Simulation summary

[PBEsol] scandium aluminate (space group R3c, No. 161) (remark: without LO-TO splitting): highest phonon wavenumber at q = 0 (without LO–TO splitting) = 700 cm^-1
[r2SCAN] Sn3Ge4C (space group P3m1, No. 156), 3 GPa: density of states within about 0.2 eV of the Fermi energy = 0.130 states/eV per atom